Computed values

Crystal  Symmetry  System  Theory  Remark  Result
Ag2Be7Te8  P-4m2  temperature: 300  r2SCAN+rVV10  -  mean lattice thermal conductivity with one isotope of each element at 300 K by the Boltzmann equation in r2SCAN 2.81 W/(m K); share of the heat-carrying phonons' scattering that is by four-phonon collisions at 300 K by the Boltzmann equation in r2SCAN 13.9 %; free path beyond which half of the heat is carried at 300 K by the Boltzmann equation in r2SCAN 14.0 nm
Si4TeO11  R-3c, rhombohedral  temperature: 300  r²SCAN  -  mean lattice thermal conductivity with one isotope of each element at 300 K by the Boltzmann equation in r2SCAN 2.00 W/(m K); share of the heat-carrying phonons' scattering that is by four-phonon collisions at 300 K by the Boltzmann equation in r2SCAN 27.5 %; free path beyond which half of the heat is carried at 300 K by the Boltzmann equation in r2SCAN 4.6 nm
NbMoTcS6 (niobium molybdenum technetium sulfide)  P1, triclinic  temperature: 300  r2SCAN+rVV10  -  mean lattice thermal conductivity with one isotope of each element at 300 K by the Boltzmann equation in r2SCAN 55.94 W/(m K); share of the heat-carrying phonons' scattering that is by four-phonon collisions at 300 K by the Boltzmann equation in r2SCAN 2.0 %; free path beyond which half of the heat is carried at 300 K by the Boltzmann equation in r2SCAN 143.1 nm
Zn4W4Mo3N14 (zinc tungsten molybdenum nitride)  P-6m2, hexagonal  temperature: 300  r²SCAN  -  mean lattice thermal conductivity with one isotope of each element at 300 K by the Boltzmann equation in r2SCAN 19.44 W/(m K); share of the heat-carrying phonons' scattering that is by four-phonon collisions at 300 K by the Boltzmann equation in r2SCAN 16.1 %; free path beyond which half of the heat is carried at 300 K by the Boltzmann equation in r2SCAN 24.9 nm; rise in the lattice thermal conductivity in r2SCAN at 300 K with one isotope of each element 12.1 %
PtGa2V2Te7  R3m  temperature: 300  r2SCAN+D4  without scattering by spins  mean lattice thermal conductivity with one isotope of each element at 300 K by the Boltzmann equation in r2SCAN 10.27 W/(m K)
KNaLiP7 (potassium sodium lithium phosphide)  Pbca, orthorhombic  temperature: 300  r²SCAN  -  mean lattice thermal conductivity with one isotope of each element at 300 K by the Boltzmann equation in r2SCAN 0.33 W/(m K); share of the heat-carrying phonons' scattering that is by four-phonon collisions at 300 K by the Boltzmann equation in r2SCAN 28.0 %; free path beyond which half of the heat is carried at 300 K by the Boltzmann equation in r2SCAN 3.5 nm
Pd2TiO6 (palladium titanium oxide)  C2/m, monoclinic  temperature: 300  r²SCAN  -  mean lattice thermal conductivity with one isotope of each element at 300 K by the Boltzmann equation in r2SCAN 4.22 W/(m K); share of the heat-carrying phonons' scattering that is by four-phonon collisions at 300 K by the Boltzmann equation in r2SCAN 26.4 %; free path beyond which half of the heat is carried at 300 K by the Boltzmann equation in r2SCAN 7.7 nm
MoReS3Cl  P-1, triclinic  temperature: 300  r2SCAN+rVV10  -  mean lattice thermal conductivity with one isotope of each element at 300 K by the Boltzmann equation in r2SCAN 25.91 W/(m K); share of the heat-carrying phonons' scattering that is by four-phonon collisions at 300 K by the Boltzmann equation in r2SCAN 1.8 %; free path beyond which half of the heat is carried at 300 K by the Boltzmann equation in r2SCAN 147.6 nm
La2Si7C5N4F2  Cmc21, orthorhombic  temperature: 300  r²SCAN  -  mean lattice thermal conductivity with one isotope of each element at 300 K by the Boltzmann equation in r2SCAN 10.68 W/(m K); share of the heat-carrying phonons' scattering that is by four-phonon collisions at 300 K by the Boltzmann equation in r2SCAN 5.1 %; free path beyond which half of the heat is carried at 300 K by the Boltzmann equation in r2SCAN 16.5 nm
NbWReS6 (niobium tungsten rhenium sulfide)  P1, triclinic  temperature: 300  r2SCAN+rVV10  -  mean lattice thermal conductivity with one isotope of each element at 300 K by the Boltzmann equation in r2SCAN 56.47 W/(m K); share of the heat-carrying phonons' scattering that is by four-phonon collisions at 300 K by the Boltzmann equation in r2SCAN 2.8 %; free path beyond which half of the heat is carried at 300 K by the Boltzmann equation in r2SCAN 210.1 nm
WMoS4  R3m  temperature: 300  r2SCAN+rVV10  -  mean lattice thermal conductivity with one isotope of each element at 300 K by the Boltzmann equation in r2SCAN 114.57 W/(m K); share of the heat-carrying phonons' scattering that is by four-phonon collisions at 300 K by the Boltzmann equation in r2SCAN 4.0 %; free path beyond which half of the heat is carried at 300 K by the Boltzmann equation in r2SCAN 218.9 nm; rise in the lattice thermal conductivity in r2SCAN with dispersion forces at 300 K with one isotope of each element 24.5 %
LuSi3O  P-3m1, trigonal  temperature: 300  r2SCAN+rVV10  -  mean lattice thermal conductivity with one isotope of each element at 300 K by the Boltzmann equation in r2SCAN 16.77 W/(m K); share of the heat-carrying phonons' scattering that is by four-phonon collisions at 300 K by the Boltzmann equation in r2SCAN 4.5 %; free path beyond which half of the heat is carried at 300 K by the Boltzmann equation in r2SCAN 43.4 nm